[DFT-r2SCAN] orthorhombic AgF₅Mg₂ (Cmcm), Oᵢ⁰ defect, 48-atom host supercell: net magnetic moment of the simulation cell (spin only) = 2 Bohr magnetons, highest spin magnetic moment among all atomic sites = 1.163 Bohr magnetons